Within r2SCAN, ordered BaAs1.25P1.75 (space group P1) (remark: doubtful) is found to have a directional harmonic mean hole mass ⟨1/m_h*⟩⁻¹ of 1.540 m₀.
Within PBEsol+DMFT, TiPb2S3Se3 (space group P3m1) is found to have a computed band gap E_g of 0.00 eV.
NbRu5Si4 (space group P4/mmm) was studied in r2SCAN, where its lowest optical phonon frequency at Γ (imaginary shown as negative) equals 28.97 cm⁻¹.
ordered Mg0.75Hg0.25S (space group Cmmm) was studied in PBEsol+D3(BJ) (remark: without LO-TO splitting), where its highest phonon wavenumber at q = 0 (without LO–TO splitting) equals 346 cm⁻¹.
Ca2Cu3Sn (space group R-3m) was studied in r2SCAN, where its electron-phonon resistivity at 300 K equals 21.0 uOhm cm.
Within SCAN, RbAlSe2 (space group R-3m) (remark: doubtful) is found to have an effective mass of electrons of 0.36 m₀.
HfSnS2Te2 (space group P3m1) was studied in rVV10 (remark: without LO-TO splitting), where its highest phonon wavenumber at q = 0 (without LO–TO splitting) equals 309 cm⁻¹.
Within r2SCAN, Ru5Ge (space group P2/m) (+2% uniaxial strain along [010]) is found to have an a-axis length of 3.750 angstrom, a lattice constant b of 3.859 angstrom, a c-axis length of 6.040 angstrom, a mass density of 11.55 g/cc, an average distance from each atom to its closest neighbor of 2.612 angstrom and a shortest bond length from Ge to its first coordination sphere of 2.691 angstrom.
Within PET-OMAD-S (machine-learned potential), Co2NiCu3Sn6 (space group R-3) (under 16 GPa pressure) (remark: without LO-TO splitting) is found to have a highest phonon wavenumber at q = 0 (without LO–TO splitting) of 320 cm⁻¹.
Within r2SCAN, MgZnSSe (space group Pmm2) ((001)-plane biaxial strain: +2%) is found to have an a-axis length of 4.062 angstrom, a lattice constant b of 4.096 angstrom, a c-axis length of 5.526 angstrom, a mass density of 3.625 g/cc, an average distance from each atom to its closest neighbor of 2.425 angstrom and a shortest bond length from Zn to its first coordination sphere of 2.389 angstrom.
MgNiO2 (space group I41/amd) ((001)-plane biaxial strain: -1%) was studied in r2SCAN (remark: not the ground state), where its net spin moment equals 0.50 μ_B/atom.
Within PBEsol, NiCuAs (space group F-43m) is found to have a N(E) within ~0.2 eV of E_F of 0.554 states/eV per atom, an average v_F of 6.672 10⁵ m/s, a modulus of rigidity (Hill average) of 15.97 GPa, a VRH-averaged elastic modulus E of 46.23 GPa, an elastic constant C11 of 162.1 GPa and an elastic constant C12 of 138.5 GPa.
montroydite (mercury oxide) (under +1.12% shear between [100] and [001]) was studied in HSE12, where its computed band gap E_g equals 2.99 eV. As measured, unstrained HgO (montroydite, Pnma) has a band gap of 1.9 eV.
K3CrMo2O6 (space group C2/m) was studied in HSE06 (remark: not the ground state; doubtful: the cell isn't fully relaxed), where its computed band gap E_g equals 0.44 eV.
Within PET-OMAD-S (machine-learned potential), PbCd3Se4 (space group Cm) is found to have a B_0 of 33 GPa.
aluminium sulphide (space group Cm) was studied in rVV10, where its maximum phonon frequency at Γ (simulation cell) equals 517.6 cm⁻¹.
AlGa3N4 (space group Pm-3m) was studied in HSE06 (remark: doubtful: it includes the strain energy of another functional's geometry), where its energy of mixing ΔE_mix (reference states: AlN and GaN, both in space group Fm-3m) equals 26.78 meV atom⁻¹.
Cd3Hg2Se2Te3 (space group R3m) was studied in PET-OMAD-S (machine-learned potential), where its mean atomic volume equals 31.9 Å³/atom.
Within PET-MAD-S 1.6 (machine-learned potential), Cs2SCl4IBr (space group I4mm) (remark: without LO-TO splitting) is found to have a highest phonon wavenumber at q = 0 (without LO–TO splitting) of 334 cm⁻¹.
Within HSE06+D3(BJ), ordered PtSe0.75S1.25 (space group P3m1) (remark: doubtful: it relaxed to a cell whose proportions differ from the given one's by over 8%) is found to have a formation enthalpy of -0.51 eV atom⁻¹.
Within r2SCAN, Sr3AsBi (space group Pmmn) is found to have an effective mass of electrons of 0.23 m₀.
Within HSE06, zirconium monogermanide (space group Cmcm) (remark: doubtful: it includes the strain energy of another functional's geometry) is found to have a formation enthalpy of -0.90 eV atom⁻¹.
Within PBEsol, RbAgPo (space group P4/nmm) is found to have a mean atomic volume of 33.8 Å³/atom.
ordered Ba0.5Sr0.5F (space group R-3m) was studied in r²SCAN-L, where its N(E) within ~0.2 eV of E_F equals 0.269 states/eV per atom and its average v_F equals 2.602 10⁵ m/s.
Ba2BiTaO6 (space group R-3) (+1% biaxial strain in the (10-10) plane) was studied in r2SCAN, where its total (electronic + ionic) dielectric constant equals 126.8.
chalcopyrite zinc germanium dinitride ((001)-plane biaxial strain: +0.5%) was studied in PBEsol, where its lowest optical phonon frequency at Γ (imaginary shown as negative) equals 165.8 cm⁻¹.
Within r2SCAN, Hf2Zn (space group I4/mmm) is found to have a formation enthalpy of -0.20 eV atom⁻¹.
Within r2SCAN, ordered SrS0.8Se0.2 (space group C2/m) is found to have a directional harmonic mean hole mass ⟨1/m_h*⟩⁻¹ of 0.556 m₀, a modulus of rigidity (Hill average) of 33.92 GPa, a VRH-averaged elastic modulus E of 83.18 GPa, a Poisson's ratio (Voigt–Reuss–Hill average) of 0.226, a longitudinal wave speed c_L in a polycrystal of 5.024 km/s and a polycrystalline transverse sound velocity of 2.989 km/s.
Within optB88-vdW, CsLaTe2 (space group R-3m) is found to have a B_0 of 28 GPa.
Within r²SCAN+SOC, Cu2PdZn4 (space group I4/mmm) is found to have a N(E) within ~0.2 eV of E_F of 0.241 states/eV per atom.
Within PBEsol, Lu3C2 (space group P-3m1) is found to have a formation enthalpy of -0.39 eV atom⁻¹.
LiBeP (space group P63/mmc) was studied in PBEsol, where its B_0 equals 58 GPa.